DFT results

r²SCAN+rVV10 on rescaled PBEsol geometries predicts that 2D triangular Rh clusters (N = 15 atoms) adsorbed on the (111) facet of metallic rhodium (space group Fm-3m, No. 225) (unreconstructed, one layer high on the crystal's own sites, 6×6 cell, one bounded by A steps (square microfacets) and one by B steps (triangular microfacets)) (remark: not checked against measurements; run without spin, though the metal is nearly magnetic; includes the corners and the periodic images) has an energy difference between A-step and B-step islands (EA − E_B) of 715 meV and an A-step minus B-step island energy, normalised by the perimeter length in interatomic spacings of 43.5 meV.